First-principles data

IrCaGe<sub>3</sub> (space group I4mm, #107) was studied in PBEsol + SOC, where its plasma frequency ω<sub>p</sub> equals 4.0 eV, its v<sub>F</sub>,rms equals 0.59 ×10⁶ m/s, its spin-summed density of states at the Fermi energy equals 0.33 per eV per atom, its electron-phonon coupling parameter λ<sub>ep</sub> equals 0.47, its λ<sub>tr</sub> equals 0.46 and its phonon energy at which the cumulative transport electron-phonon coupling reaches half its total equals 13 meV.

V<sub>2</sub>NiO<sub>6</sub> (space group C2/c, #15) (at 300 K) was studied in r2SCAN+U, where its phonon frequency below which 50% of the heat is carried for a grain size of 100 nm equals 89 1/cm and its phonon frequency below which 90% of the heat is carried for a grain size of 100 nm equals 568 1/cm.

Within r2SCAN+U, Fe<sub>2</sub>P<sub>2</sub>O<sub>7</sub> (space group P2<sub>1</sub>/c, #14) is found to have a u<sub>rms</sub>(O) along a at 298 K of 0.104 Å, an O rms displacement from equilibrium along b, ⟨u_b²⟩^(1/2), at 298 K of 0.105 Å and a root-mean-square displacement of oxygen along the c axis at 298 K of 0.112 Å.

Within r2SCAN+rVV10, ordered Sn<sub>0.75</sub>Ge<sub>0.25</sub>Te (space group R3m, #160) (at 300 K) is found to have a 50% thermal conductivity accumulation frequency of 51 1/cm and a 90% thermal conductivity accumulation frequency of 101 1/cm.

C16 RhZr<sub>2</sub> was studied in r2SCAN, where its pressure coefficient of the highest-frequency mode equals 2.7 cm-1/GPa, its mode gamma of the highest-energy phonon equals 1.57 and its K equals 116 GPa.

Within r2SCAN+rVV10, NbSe<sub>2</sub>Cl<sub>2</sub> (space group P-1, #2) (at 600 K) is found to have a lattice contribution to the thermal conductivity of 2.2 W/m·K, an isotopically pure lattice thermal conductivity of 2.2 W/m·K, a lattice thermal conductivity at a grain size of 100 nm of 1.7 W/m·K, a lattice thermal diffusivity of 1.3 mm²/s, a ρc_v of 1.71 MJ/(m³ K) and a C<sub>v</sub>-weighted anharmonic phonon linewidth as % of frequency of 3.2.

Within r2SCAN+rVV10, C4H6CdClN2O4P (space group P-1) is found to have a Cl phonon band center of 160 1/cm.

Within r2SCAN, BaGeOF<sub>4</sub> (space group Pbcm, #57) is found to have an average on-site harmonic force constant for barium of 97 N/m, an average on-site harmonic force constant for germanium of 529 N/m, an average on-site harmonic force constant for oxygen of 282 N/m and an average on-site harmonic force constant for fluorine of 133 N/m.